Simulation summary

The complex formed by a substitutional beryllium impurity at the gallium site and a substitutional calcium impurity at the gallium site in wurtzite gallium(III) nitride (charge -1, spin 1/2, about C1 symmetry, nucleus: Ga with 4 N at 1.91 to 1.98 Å, 1.98 Å from the atom with the most spin) was studied in PBEsol on HSE06 geometries, where its nuclear quadrupole coupling constant (NQCC) of gallium-69 equals 11.4 MHz and its Voronoi spin population of the atom equals -0.001 electrons.
Within GGA-PBEsol, the band of the O-H stretch of weakly hydrogen-bonded OH bonded to two Zn (the higher in wavenumber of 2 such; one mode per cell) at the reacting site before the step O-MoO2Cl* + H2O → O-MoO2(OH)* + HCl (earlier: MoO2Cl2 binds at O-H and loses Cl as HCl) on amorphous InGaZnO4 with 6.9 OH per nm² (1.2 nm² cell) (remark: such values missed their lab check in r2SCAN+rVV10; one small patch, and a learned potential made the glass) is found to have a harmonic normal-mode frequency of 3615 cm^-1.
Within LAK ΔSCF on r²SCAN geometries, an added O atom (bonded to 5 Ti at 2.10 to 2.22 Å; 2.3 Å into the electrode from the electrode's outer plane) at interstitial O (2.3 Å into the electrode from the electrode's outer plane) in a stack of amorphous ZrO2 between TiN(001) electrodes with 5.2 more O per nm² (remark: atoms' shifts narrowly missed their lab check; one small model of the interface; includes a wider rearrangement of the stack; atoms move off their sites) is found to have an O 1s BE (vs. EF, calibrated to one measured line) of 530.95 eV.
silicon dangling bond backed by one germanium, one oxygen and one silicon atom near the interface of HfO2/SiO2 on Si0.5Ge0.5(001) strained to the silicon lattice (0.4 Å into the Si0.5Ge0.5 from interface 4, the lower (001) face of Si0.5Ge0.5 against SiO2, total charge 0, reaction: Si-H + H2O → Si-OH + H2) was studied in HSE (remark: one path at one site in one model; the molecule starts bonded to another atom; not checked against measurements), where its ΔE‡ (forward) equals 2.39 eV.
Mo on In's site next to a vacancy of In in bixbyite In2O3 (Ia-3) (charge +1, spin 1/2, on the In site with 6 O at a mean 2.18 Å and the In site with 6 O at a mean 2.19 Å, about C1 symmetry, nucleus: Mo with 6 O at 1.75 to 2.20 Å, part of the defect, 5.45 Å from the atom with the most spin) was studied in r²SCAN on HSE06 geometries (remark: transition-metal guests' couplings missed their lab check; this charge is never the stable one), where its a_iso for molybdenum-95 equals 0.03 MHz and its molybdenum-95 axial hyperfine coupling b (A∥ = a + 2b) equals -0.03 MHz.
Within B3LYP-D4/C-PCM, the second transition state for NH3-assisted hydrolysis of the Si–Ge bond in the SiGe cluster model SiH3-GeH3 in aqueous solution (3 further explicit waters, etchant at 1 mol/L, direct path with no adduct; at this point: H transfer) is found to have a length of the Si–Ge bond to the leaving group of 4.175 Å and a modulus of the imaginary frequency ωi of 1292 cm^-1.
A loss peak (mostly the O-H stretch of OH bonded to Hf) in the infrared difference spectrum (after less before, reacting groups only, field normal to the surface, 20 cm-1 line width) of the step O-H* + AlMe3 → O-AlMe2* + CH4 on hydroxyl-terminated monoclinic HfO2(-111) with 2.3 terminal and 2.3 bridged OH per nm² (computational cell 1.3 nm² in area) was studied in r²SCAN+rVV10 (remark: such values missed their lab check in r2SCAN+rVV10; the product may have lower forms), where its harmonic normal-mode frequency equals 3809 cm^-1.
Within LAK on r²SCAN geometries, an O atom (bonded to 2 Ga and 2 Zn; 3.05 Å from the defect) at an O vacancy holding one H (charge -1; as H on metal; the missing O was bonded to 2 In and 2 Zn; nearest metals In at 1.7 Å, In at 2.1 Å, Zn at 2.3 Å, Zn at 2.3 Å and In at 3.2 Å) in amorphous InGaZnO_x (In/Ga/Zn molar ratio 4/2/3) (remark: such values missed their lab check; a learned potential made the glass; metals trap two of the electrons, and in HSE06 such forms are almost never as stable as charge +1; the sign means little, as η is near 1) is found to have a ¹⁷O quadrupole coupling constant (C_Q) of -2.62 MHz.
Within RPBE//rev-vdW-DF2, the reaction Al(iPr-amd)(CH3)2* → Al(iPr-amd)(CH3)* + CH3* on Al/Cu-terminated θ-CuAl2(101) (iPr-amd: N,N'-diisopropylacetamidinate) (remark: an earlier saddle may be higher; no saddle was found on the path; the reactant is unbound in this method, so this means little) is found to have a forward barrier on the proposed reaction coordinate, measured from the adsorbed reactant of 0.14 eV.
Within r²SCAN on HSE06 geometries, Ni on Ti's site in anatase TiO2 (I41/amd) (charge -1, spin 1/2, about D2d symmetry, nucleus: O with 2 Ti at 1.86 to 1.93 Å and 1 Ni at 1.98 Å, 1.98 Å from the atom with the most spin, mean of 4 alike) is found to have a ¹⁷O NQCC of -2.74 MHz and a Voronoi spin population of the atom of 0.033 electrons.
An O atom (bonded to 3 In and 1 Ga; 3.55 Å from the defect) at interstitial H (charge -1; as a hydroxyl; nearest metals In at 2.4 Å, In at 2.5 Å, In at 2.5 Å, In at 2.9 Å and Ga at 3.2 Å) in amorphous In-Ga oxide (In:Ga = 2:1) was studied in LAK on r²SCAN geometries (remark: such values missed their lab check; a learned potential made the glass; it may ionize in a larger cell; metals trap two of the electrons, and in HSE06 such forms are almost never as stable as charge +1; includes a lasting rearrangement of the glass), where its ¹⁷O quadrupole coupling constant (C_Q) equals 3.01 MHz.
A substitutional mercury impurity at the magnesium site in magnesia (#225) (spin magnetic moments of 0 and 1 μB in charge states 0 and -1, respectively) was studied in HSE, where its ΔQ in the one-dimensional configuration coordinate diagram (0/-1) equals 1.20 amu^½ Å and its largest atom displacement on changing charge state, 0/-1 equals 0.10 Å.
interstitial H in amorphous In-Hf-Zn oxide (In:Hf:Zn = 3:1:2) (145-atom sample no. 5, Fermi level at the conduction band minimum, against ½H2) was studied in HSE (remark: a learned potential made the glass; not checked against measurements; includes a lasting rearrangement of the glass), where its energy of formation at the most favourable site as a hydroxyl group with two neighbouring trapped electrons (charge -1) equals -0.34 eV.
an antiparallel bilayer of CdI2-type ZnBr2 on PtSe2 midway between AbC AcB and AbC BaC stacking (sites lettered from the bottom, anions in capitals, strained to a common lattice) was studied in optB86b-vdW (remark: not checked against measurements; sensitive to the choice of valence shells), where its ΔE vs. AbC AcB stacking equals 12.09 meV per unit cell and its interlayer separation measured between the facing planes of atoms equals 3.273 Å.
layered hexagonal BeO alloyed with Zn (33.3% of the cation sublattice), flat layers imposed (zero stress, one Be32Zn16O48 special quasirandom structure (SQS)) was studied in r²SCAN+rVV10, where its V per cation equals 17.95 Å³ and its lattice constant ratio (c/a) equals 1.702.
An ordered monolayer of the phosphonic acid C12H27O3P (R-PO(OH)2 → RPO3H* + ½ H2, R = dodecyl) on Al(111) (clean surface) (4.15 molecules per square nanometre, with 2 in the computational cell) was studied in rev-vdW-DF2 (remark: this kind of calculation missed its lab check), where its adlayer thickness from the outermost atom of the uncoated surface to that of the adsorbates, disregarding hydrogen equals 14.9 Å.
Within CCSD(T)//ωB97X-D3(BJ), the gas-phase dissociation TaCl3(OMe) → TaCl3 + OCH3 (remark: not checked against measurements; a ground state's spin is unsure) is found to have a D_0 of 4.52 eV.
the elementary step SiH3Cl* → SiH2Cl* + H* on the Si termination of tetragonal WSi2(112) at 16.9 nm⁻² F precoverage (slab area 1.24 × 10⁻¹⁴ cm² per cell) was studied in RPBE//rev-vdW-DF2 (remark: the layer has a lower arrangement that the search missed; the barrier may be too high, as the path starts above the reactants' lowest state; the surface itself rearranges; the layer rearranges into a higher form than its reference, and a lower one may exist; may include a further rebuilding of the surface), where its transition-state energy relative to the gas-phase reactant equals 3.38 eV.
Be-substituted rocksalt MgO (12 Be_Mg per 16-f.u. cell) (lowest-energy configuration found, relaxed to zero stress, space group C2/m) was studied in r²SCAN+rVV10 (remark: not checked against measurements; the rock-salt cell is probably only metastable; the structure is a saddle, not a minimum), where its normalised weight w_O at the valence band edge equals 0.96, its O character of the CBM equals 0.49, its Be character of the CBM equals 0.39 and its Mg character of the CBM equals 0.12.
Within r²SCAN, polar orthorhombic (Pca21) HfO2 with N on 3.12% of the anion sites and F on 3.12% of the anion sites (stress-free, Hf32O60N2F2 cell, uniform polarization reversal with oxygen crossing the cation planes, through Pbcm) (remark: not checked against measurements) is found to have a switching barrier Eb of 176.8 meV per formula unit, an energy offset of the reversed-polarization state from the starting state, without dopant migration of 11.8 meV per formula unit and a ½ΔP on switching, c-axis component of 67.9 μC/cm2.
The complex formed by a substitutional chlorine impurity at the oxygen site and a substitutional scandium impurity at the zirconium site in baddeleyite (zirconium oxide) (minimum-energy configuration at every charge state) was studied in HSE (remark: the supercell may bias an open shell's anisotropy; unreliable, as a carrier is only weakly bound; not checked against measurements), where its lowest diagonal component of the elastic dipole tensor in its principal axes, for charge state -1 and a Fermi level at the valence band edge (positive if it swells the crystal) equals 2.5 eV, its elastic dipole P_mid (intermediate eigenvalue, positive for outward expansion of the crystal), charge -1, EF = VBM equals 10.2 eV and its elastic dipole tensor, max. principal value (q = -1, EF at VBM, > 0 for expansion) equals 19.0 eV.
the reaction Ti(cyclo[CCHCHCHCHCH])(C6H6)* → Ti(C6H6)* + cyclo[CCHCHCHCHCH]* on Si-terminated TiSi(210) (axes b < c < a) was studied in rev-vdW-DF2 (remark: this method puts whole depositions too far uphill; an adsorbate's ring lies on the surface, and has nearly left its metal), where its ΔE of reaction with adsorbates at infinite separation equals 0.04 eV.
sphalerite-structure AlN:(Mg,Mo) with 6.25 at.% Mg and 2.08 at.% Mo relative to all cations (zero stress, one Al44Mg3MoN48 special quasirandom structure (SQS)) was studied in r²SCAN+rVV10, where its effective coordination number of Al equals 4.0, its average length of bonds to Al equals 1.891 Å, its effective coordination number of Mg equals 3.9, its average length of bonds to Mg equals 2.034 Å, its effective coordination number of Mo equals 4.0 and its average length of bonds to Mo equals 1.860 Å.
Within HSE, a near-interface Ga vacancy, HfO2 on (0001) GaN (0.9 Å into the GaN from interface 1, the Ga face, (0001), of GaN against HfO2, at a site bonded to 3 N + 1 O, Fermi level at the VBM of GaN, against α-Ga) (remark: one site in one model; includes a wider rearrangement of the stack; a hybrid's energy for a metal is a doubtful reference; not checked against measurements) is found to have an E_f (q = 0) of 6.96 eV.
Interstitial Pt in ferroelectric LiNbO3 (R3c) (with the pure elements as reservoirs) was studied in HSE (remark: a lower state may be missing; the guest may have taken a host atom's site; a hybrid suits this metal reservoir poorly; not checked against measurements), where its midgap formation energy equals 1.48 eV, its most stable charge state with the Fermi level at midgap equals 4 e, its formation energy in the +5 charge state with the Fermi level at the valence band maximum equals -9.51 eV, its formation energy in the +4 charge state with the Fermi level at the valence band maximum equals -8.78 eV, its formation energy in the +2 charge state with the Fermi level at the valence band maximum equals -2.29 eV and its formation energy in the 0 charge state with the Fermi level at the valence band maximum equals 4.68 eV.
Within HSE, Mo on Al's site in InAl3As4 (P-43m) (an ordered alloy, with the pure elements as reservoirs) (remark: a hybrid suits this metal reservoir poorly; not checked against measurements) is found to have a most stable charge state with the Fermi level at midgap of 0.00 e and a formation energy in the +1 charge state with the Fermi level at the valence band maximum of 2.12 eV.
The complex formed by a substitutional germanium impurity at the silicon site and an interstitial hydrogen atom in 4H-carborundum (k-type Si site, M = 0 μB (q = +1), M = 1 μB (q = 0), metastable structure at q = +1) was studied in r²SCAN (remark: a lower electronic state was found; one charge is never the lowest (negative U); such values missed their lab check), where its Franck–Condon relaxation energy in charge state +1 after a vertical transition from charge state 0 equals 2.36 eV.
a perovskite cell of 8 SrTiO3 units with co-substitution of 4 Sr by Ba and 4 Ti by Zr (single stress-free SQS cell, P1, axes apc ≤ bpc ≤ cpc) was studied in GGA-PBEsol (remark: not checked against measurements), where its unit-cell dimension a equals 4.029 Å, its lattice parameter b equals 4.055 Å, its lattice parameter c equals 4.060 Å, its cell volume per formula unit equals 66.32 Å³, its mean angle subtended at a shared anion by adjacent octahedral cations equals 167.2 degrees and its maximum deviation of the cell angles from 90° equals 0.1 degrees.
Within optB88-vdW//rev-vdW-DF2, the reaction CH3OH* → CH3O* + H* on Mo(110) precovered with 2.3 (EtCp) per nm² (1.75 nm² cell) (remark: the same calculation in rev-vdW-DF2 missed its lab check on clean surfaces' barriers) is found to have an ETS − EIS, with the adsorbed reactant as initial state of 0.43 eV, an ETS − E(separately adsorbed products) of 1.90 eV and a transition-state energy relative to the gas-phase reactant of -0.13 eV.
the metathesis reaction MoCl4 + GeH4 → MoHCl3 + GeH3Cl in the gas phase was studied in transition-state theory with Eckart tunneling on PW6B95-D3(BJ)//ωB97X-D3(BJ) (remark: not checked against measurements), where its log₁₀[k∞(100 °C)/(cm³ molec⁻¹ s⁻¹)] equals -27.4, its log₁₀[k∞(200 °C)/(cm³ molec⁻¹ s⁻¹)] equals -24.3, its log₁₀[k∞(300 °C)/(cm³ molec⁻¹ s⁻¹)] equals -22.2 and its log₁₀[k∞(400 °C)/(cm³ molec⁻¹ s⁻¹)] equals -20.8.
An O atom (bonded to 2 In and 1 Ga at 1.82 to 2.13 Å) in amorphous ternary oxide containing indium and gallium in a mole ratio of 1 to 5 (pristine, quenched model 7) was studied in HSE06 on r²SCAN geometries (remark: such values missed their lab check; a learned potential made the glass), where its ¹⁷O quadrupole coupling constant (C_Q) equals 5.26 MHz.
An O atom (bonded to H and C, and to La of the surface; donating an H bond to O) of intact adsorbed acetylacetone (enol) on bare hexagonal La2O3(0001) (coverage 0.83 per nm²) was studied in r²SCAN on r²SCAN+rVV10 geometries (remark: at best metastable, as a reacted form is lower; a little less sure, as it converged slowly), where its Bader charge on O in the core-hole state, including the charge of the hole equals -0.76 e and its ΔN_Bader of the adsorbate (core-hole state minus ground state, overestimates charge transfer) equals 0.24.